| formula | case | method | remark | result |
|---|---|---|---|---|
| adsorbate-free RuAl(110) | ordered monolayer of the alcohol C8H18O (R-OH → RO* + ½ H2, R = octyl), molecules packed at 5.32 per nm², 2 to a cell | BEEF-vdW on rev-vdW-DF2 geometries | not checked against measurements; r2SCAN+rVV10's magnetism here may be an artefact | reaction energy per molecule (from the uncoated surface and the gas, negative if favourable) -1.05 eV; work function of the uncoated surface 4.91 eV |
| bare Cu(100) | ordered monolayer of the amine C6H7N (R-NH2 → RNH2*, R = phenyl), 3.94 molecules per nm², 2 per cell | optB88-vdW on rev-vdW-DF2 geometries | not checked against measurements; not every molecule is bonded to the surface | reaction energy per molecule (from the uncoated surface and the gas, negative if favourable) -1.08 eV |
| hydroxylated monoclinic HfO2 (-111) carrying terminal OH at 2.3 nm⁻² and bridging OH at 2.3 nm⁻² | ordered monolayer of the aminosilane C8H21NSi (O-H* + R-SiMe2(NMe2) → O-SiMe2R* + HNMe2, R = butyl), molecules packed at 2.29 per nm², 1 to a cell | optB88-vdW on rev-vdW-DF2 geometries | not checked against measurements | reaction energy per molecule (from the uncoated surface and the gas, negative if favourable) -1.42 eV |
| bare tetragonal SrTiO3(001), SrO-ended | ordered monolayer of the sulfonic acid C4H10O3S (R-SO3H → RSO3* + H*, R = butyl, H* on a surface anion), 2.2 molecules per nm², 2 per cell | r2SCAN+rVV10 on rev-vdW-DF2 geometries | not checked against measurements | reaction energy per molecule (from the uncoated surface and the gas, negative if favourable) -3.44 eV |
| clean Ni(111) | ordered monolayer of the phosphonic acid C12H27O3P (R-PO(OH)2 → RPO3H* + ½ H2, R = dodecyl), molecules packed at 4.81 per nm², 1 to a cell | optB88-vdW on rev-vdW-DF2 geometries | not checked against measurements | reaction energy per molecule (from the uncoated surface and the gas, negative if favourable) -2.93 eV |
| clean rutile SnO2(110) | ordered monolayer of the carboxylic acid C8H8O2 (R-COOH → RCOO* + H*, R = benzyl, H* on a surface anion), molecules packed at 3.11 per nm², 2 to a cell | BEEF-vdW on rev-vdW-DF2 geometries | not checked against measurements; sensitive to the slab's thickness | reaction energy per molecule (from the uncoated surface and the gas, negative if favourable) -2.37 eV |
| clean Pt(111) | ordered monolayer of the sulfonic acid C10H5F17O3S (R-SO3H → RSO3* + ½ H2, R = 1H,1H,2H,2H-perfluorodecyl), molecules packed at 3 per nm², 1 to a cell | BEEF-vdW on rev-vdW-DF2 geometries | not checked against measurements | reaction energy per molecule (from the uncoated surface and the gas, negative if favourable) -0.80 eV; work function of the uncoated surface 5.92 eV |
| wurtzite ZnO, clean (10-10) surface | ordered monolayer of the carboxylic acid C12H24O2 (R-COOH → RCOO* + H*, R = undecyl, H* on a surface anion), molecules packed at 3.98 per nm², 2 to a cell | r2SCAN+rVV10 on rev-vdW-DF2 geometries | not checked against measurements | reaction energy per molecule (from the uncoated surface and the gas, negative if favourable) -3.07 eV |
| adsorbate-free NiAl(110) | ordered monolayer of the alkyne C6H10 (R-C≡CH → RCC* + ½ H2, R = butyl), molecules packed at 4.33 per nm², 1 to a cell | r2SCAN+rVV10 on rev-vdW-DF2 geometries | not checked against measurements | reaction energy per molecule (from the uncoated surface and the gas, negative if favourable) -1.76 eV; work function of the uncoated surface 4.90 eV |
| clean Re(0001) | ordered monolayer of the amine C12H27N (R-NH2 → RNH2*, R = dodecyl), molecules packed at 3.81 per nm², 1 to a cell | rev-vdW-DF2 | not checked against measurements | reaction energy per molecule (from the uncoated surface and the gas, negative if favourable) -2.04 eV; reaction energy per area (from the uncoated surface and the gas, negative if favourable) -7.8 eV/nm²; work function of the uncoated surface 5.27 eV |
| bare Ir(111) | ordered monolayer of the amine C6H7N (R-NH2 → RNH2*, R = phenyl), 4.49 molecules per nm², 2 per cell | BEEF-vdW on rev-vdW-DF2 geometries | not checked against measurements; a thicker slab probably binds a little more strongly; not every molecule is bonded to the surface | reaction energy per molecule (from the uncoated surface and the gas, negative if favourable) -0.72 eV |
| bare Ag(111) | ordered monolayer of the phosphonic acid C10H6F17O3P (R-PO(OH)2 → RPO3* + H2, R = 1H,1H,2H,2H-perfluorodecyl), 2.32 molecules per nm², 1 per cell | rev-vdW-DF2 | not checked against measurements | reaction energy per molecule (from the uncoated surface and the gas, negative if favourable) -0.46 eV; reaction energy per area (from the uncoated surface and the gas, negative if favourable) -1.1 eV/nm²; work function of the uncoated surface 4.77 eV |